compound & symmetry & case & functional & remark & result \\
\hline
Cu$_2$Nb$_3$ & I4/mmm, no. 139 & - & SevenNet-l3i5 (machine-learned potential) & - & C$_{44}$ 45.56 GPa; Poisson's ratio (Voigt–Reuss–Hill average) 0.391; longitudinal wave speed c$_L$ in a polycrystal 5.185 km/s; polycrystalline transverse sound velocity 2.191 km/s; elastic Debye temperature θ$_D$ 292.9 K \\
InGaZnO4 & R3m & +2% uniaxial strain along [0001] & PET-OMAD-S+D3(BJ) (machine-learned potential) & - & strain energy per atom 2.574 meV per atom; applied uniaxial stress (σ > 0 for tension) 3.598 GPa \\
PtRuHfSc & F$\bar{4}$3m, no. 216 & - & HISS+SOC & - & calculated E$_{gap}$ 0.00 eV \\
BiLiRb$_2$ & Cmcm, no. 63 & (001)-plane biaxial strain: -1% & r²SCAN+SOC & - & calculated E$_{gap}$ 0.47 eV \\
Sn$_3$Si$_6$C & Imm2, no. 44 & external pressure of 1 GPa & rSCAN & - & mean density of states in a window of roughly ±0.2 eV centred on E$_F$ 0.119 states/eV per atom \\
RuTa$_2$ & P$\bar{3}$m1, no. 164 & - & DFT (PBEsol) & - & basal-plane ρ$_e$-ph at room temperature 13.46 micro-ohm cm; phonon-induced electrical resistivity in the c direction at room temperature 11.86 micro-ohm cm; λ$_e$-ph 0.302; conduction-electron mean free path at room temperature 12.68 nm \\
SnGe & P$\bar{3}$m1, no. 164 & external pressure of 4 GPa & r2SCAN meta-GGA & - & V/N 27.1 A^3/atom \\
NbTiGe & I4/mmm & - & SOGGA11 & - & ΔE$_f$ -0.56 eV atom⁻¹ \\
Mg$_4$TeSe$_3$ & Pm$\bar{3}$m, no. 221 & - & PBEsol0 & - & calculated E$_{gap}$ 2.61 eV \\
GaIn$_2$Te$_3$ & P$\bar{3}$m1, no. 164 & (0001)-plane biaxial strain: -1% & DFT (PBEsol) & - & room-temperature resistivity 21.0 micro-ohm cm \\
Au$_2$AgPd$_9$ & P$\bar{3}$m1, no. 164 & - & r2SCAN meta-GGA & - & mean density of states in a window of roughly ±0.4 eV centred on E$_F$ 1.141 states/eV per atom; ω$_{max}$(Γ) of the simulation cell 205.6 cm^-1; mixing energy relative to Pd$_3$Ag and Pd$_3$Au in the Pm$\bar{3}$m structure -2.851 meV per atom \\
VTi$_2$WC$_4$ & Pmm2, no. 25 & - & HSE06 hybrid DFT & doubtful: it includes the strain energy of another functional's geometry & ΔE$_f$ -0.13 eV atom⁻¹ \\
VBaO$_2$ & R$\bar{3}$m, no. 166 & - & MS-B86bl & not the ground state & net spin moment 0.71 μ_B/atom \\
ZnHgSe$_2$ & I$\bar{4}$2d, no. 122 & - & MS2 & - & conduction-band effective mass 0.04 m0 \\
InGa3Al3P7 & R3m & - & DFT (PBEsol) & - & bulk modulus B 82 GPa \\
NaAlS2 & C2 & - & DFT (PBEsol) & - & ΔE$_f$ -1.17 eV atom⁻¹ \\